Calculated properties

formula & symmetry & functional & volume [Å³/atom] \\
\hline
manganese hafnium nitride Mn$_2$HfN$_3$ & C2/m, No. 12 & r2SCAN & 10.8 \\
TaFeAs & F-43m & r2SCAN & 15.1 \\
lead platinum tin oxide Pb$_3$Pt$_2$Sn$_3$O$_{16}$ & P2, No. 3 & HSEsol & 11.9 \\
MgRuGa2 & Fm-3m & r2SCAN & 14.8 \\